ZrGa2-type TiAl2, (001) plane strained biaxially by -2.4% | PET-OMAD-S (machine-learned potential) | wavenumber of the lowest-lying optical phonon at the Brillouin zone centre (negative if imaginary) 224.2 cm-1
In1 N7 Sc4 Y2 (I4mm) | PBEsol | wavenumber of the lowest-lying optical phonon at the Brillouin zone centre (negative if imaginary) 85.44 cm-1
beta-InSe (P63/mmc) | rev-vdW-DF2 | wavenumber of the lowest-lying optical phonon at the Brillouin zone centre (negative if imaginary) 10.77 cm-1
cubic CsPbBr3 (Pm-3m) | PET-OMAD-S (machine-learned potential) | wavenumber of the lowest-lying optical phonon at the Brillouin zone centre (negative if imaginary) -26.55 cm-1